{"compound": "Ho12Si5S28", "space_group": "P1", "method": "HSE06", "remark": "4f levels left out", "calculated electronic band gap Eg with SOC included [eV]": 2.71}
{"compound": "triclinic ordered CsSmGe0.875Si0.125Se4", "space_group": "P1, triclinic", "method": "HSEsol", "remark": "4f levels left out", "calculated electronic band gap Eg with SOC included [eV]": 2.47}
{"compound": "LiAg17In9Al9O36", "space_group": "P3m1", "method": "r2SCANh", "calculated electronic band gap Eg with SOC included [eV]": 2.01, "volumetric mass density [g/cm^3]": 6.71, "energy above the lowest-energy combination of other phases [meV atom⁻¹]": 114}
{"compound": "monoclinic Lu16Zr15SnO56", "space_group": "Cm, monoclinic", "method": "HSE06", "calculated electronic band gap Eg with SOC included [eV]": 5.68}
{"compound": "rhombohedral ScGa31O48", "space_group": "R3, rhombohedral", "method": "B3LYP", "calculated electronic band gap Eg with SOC included [eV]": 4.68, "volumetric mass density [g/cm^3]": 6.20, "energy above the lowest-energy combination of other phases [meV atom⁻¹]": 65}
{"compound": "monoclinic ordered Lu2Hf0.125Zr1.875O7", "space_group": "Cm, monoclinic", "method": "HSE06", "calculated electronic band gap Eg with SOC included [eV]": 5.80}
{"compound": "trigonal ordered Ba0.875Sr0.125Bi2O6", "space_group": "P-31m, trigonal", "method": "HSE06", "calculated electronic band gap Eg with SOC included [eV]": 2.83}
{"compound": "monoclinic ordered Ga3Sn0.125Si0.875CN3", "space_group": "Cm, monoclinic", "method": "r2SCANh", "calculated electronic band gap Eg with SOC included [eV]": 3.56, "volumetric mass density [g/cm^3]": 5.64, "energy above the lowest-energy combination of other phases [meV atom⁻¹]": 79}
{"compound": "triclinic CaHf15O31", "space_group": "P1, triclinic", "method": "HSE06", "calculated electronic band gap Eg with SOC included [eV]": 4.67}
{"compound": "cubic PbMg26Se27", "space_group": "Fm-3m, cubic", "method": "r2SCANh", "calculated electronic band gap Eg with SOC included [eV]": 2.95, "volumetric mass density [g/cm^3]": 4.40, "energy above the lowest-energy combination of other phases [meV atom⁻¹]": 24}
{"compound": "tetragonal ordered Mg0.875Hg0.0625Cd0.0625O", "space_group": "P4/mmm, tetragonal", "method": "HSE06", "calculated electronic band gap Eg with SOC included [eV]": 2.82, "volumetric mass density [g/cm^3]": 4.73, "energy above the lowest-energy combination of other phases [meV atom⁻¹]": 95}
{"compound": "Gd12Ta3SbO28", "space_group": "C2/m", "method": "HSE06", "calculated electronic band gap Eg with SOC included [eV]": 5.06}
{"compound": "monoclinic ordered AgAlSe0.5S1.5", "space_group": "C2, monoclinic", "system": "temperature: 300, carriers: holes, doping: 19", "method": "r2SCAN", "calculated electronic band gap Eg with SOC included [eV]": 2.94}
{"compound": "Cs10As2S8ICl3", "space_group": "Cm", "method": "HSEsol", "calculated electronic band gap Eg with SOC included [eV]": 3.42, "volumetric mass density [g/cm^3]": 3.38, "energy above the lowest-energy combination of other phases [meV atom⁻¹]": 59}
{"compound": "hexagonal Sr24AlSb8O3(BO3)7", "space_group": "P-6m2, hexagonal", "method": "r2SCANh", "calculated electronic band gap Eg with SOC included [eV]": 2.70, "volumetric mass density [g/cm^3]": 4.33, "energy above the lowest-energy combination of other phases [meV atom⁻¹]": 20}
{"compound": "monoclinic Zn24Ga23AsO24N24", "space_group": "Cm, monoclinic", "method": "HSE06", "calculated electronic band gap Eg with SOC included [eV]": 2.03}
{"compound": "orthorhombic Ca7CdTi16O40", "space_group": "Fmm2, orthorhombic", "method": "r2SCANh", "calculated electronic band gap Eg with SOC included [eV]": 4.52, "volumetric mass density [g/cm^3]": 3.66, "energy above the lowest-energy combination of other phases [meV atom⁻¹]": 29}
{"compound": "monoclinic Ca7ZnGe16O40", "space_group": "Cm, monoclinic", "method": "r2SCANh", "calculated electronic band gap Eg with SOC included [eV]": 4.56, "volumetric mass density [g/cm^3]": 5.23, "energy above the lowest-energy combination of other phases [meV atom⁻¹]": 13}
{"compound": "orthorhombic ordered K0.5Na0.5BiTi2O6", "space_group": "Amm2, orthorhombic", "method": "HSE06", "calculated electronic band gap Eg with SOC included [eV]": 4.33}
{"compound": "monoclinic CuPdS2", "space_group": "C2/m, monoclinic", "method": "HSE06", "calculated electronic band gap Eg with SOC included [eV]": 0.49}
{"compound": "Y16HfZr15O56", "space_group": "R-3m", "method": "HSE06", "calculated electronic band gap Eg with SOC included [eV]": 4.43}
{"compound": "tetragonal Zn32PoO16S15", "space_group": "I-4, tetragonal", "method": "r2SCANh", "calculated electronic band gap Eg with SOC included [eV]": 1.53, "volumetric mass density [g/cm^3]": 5.11, "energy above the lowest-energy combination of other phases [meV atom⁻¹]": 89}
{"compound": "rhombohedral Y18Cu6GeSi5S42", "space_group": "R3, rhombohedral", "method": "r2SCANh", "calculated electronic band gap Eg with SOC included [eV]": 2.70, "volumetric mass density [g/cm^3]": 4.06, "energy above the lowest-energy combination of other phases [meV atom⁻¹]": 0}
{"compound": "Ba7SnTa32O88", "space_group": "P312", "method": "HSE06", "calculated electronic band gap Eg with SOC included [eV]": 3.30}
{"compound": "orthorhombic Ba7MgNb16O48", "space_group": "Fmm2, orthorhombic", "method": "r2SCANh", "calculated electronic band gap Eg with SOC included [eV]": 3.58, "volumetric mass density [g/cm^3]": 5.39, "energy above the lowest-energy combination of other phases [meV atom⁻¹]": 50}
{"compound": "monoclinic Ag24TaP7Se32", "space_group": "Cm, monoclinic", "method": "r2SCANh", "calculated electronic band gap Eg with SOC included [eV]": 1.50, "volumetric mass density [g/cm^3]": 5.76, "energy above the lowest-energy combination of other phases [meV atom⁻¹]": 9}
{"compound": "InGa15Ge8S8", "space_group": "C2", "method": "r2SCANh", "calculated electronic band gap Eg with SOC included [eV]": 1.59, "volumetric mass density [g/cm^3]": 4.66, "energy above the lowest-energy combination of other phases [meV atom⁻¹]": 15}
{"compound": "SrPb15Zr16O48", "space_group": "Imm2", "method": "HSE06", "calculated electronic band gap Eg with SOC included [eV]": 3.72, "volumetric mass density [g/cm^3]": 7.77, "energy above the lowest-energy combination of other phases [meV atom⁻¹]": 45}
{"compound": "monoclinic ordered BeSiAs1.9375P0.0625", "space_group": "C2, monoclinic", "method": "r2SCANh", "calculated electronic band gap Eg with SOC included [eV]": 1.67, "volumetric mass density [g/cm^3]": 4.08, "energy above the lowest-energy combination of other phases [meV atom⁻¹]": 1}
{"compound": "monoclinic Ca7HgNb16O32", "space_group": "Cm, monoclinic", "method": "r2SCANh", "calculated electronic band gap Eg with SOC included [eV]": 0.53, "volumetric mass density [g/cm^3]": 5.86, "energy above the lowest-energy combination of other phases [meV atom⁻¹]": 55}
{"compound": "Y17Ir6SbO36", "space_group": "P1", "method": "r2SCANh", "calculated electronic band gap Eg with SOC included [eV]": 3.06, "volumetric mass density [g/cm^3]": 6.94, "energy above the lowest-energy combination of other phases [meV atom⁻¹]": 104}
{"compound": "tetragonal SrMg8Cd23Se32", "space_group": "P-42m, tetragonal", "method": "HSEsol", "calculated electronic band gap Eg with SOC included [eV]": 1.85, "volumetric mass density [g/cm^3]": 5.04, "energy above the lowest-energy combination of other phases [meV atom⁻¹]": 26}